compound	case	theory	remark	QCC C_Q for In-115 [MHz]
InGaZnO₄ in a low-density amorphous state at 5.24 g/cm³	In atom (bonded to 6 O at 2.10 to 2.39 Å), defect-free, quenched sample 7	r2SCAN with semicore states	such values missed their lab check, which had only other elements; a learned potential made the glass	157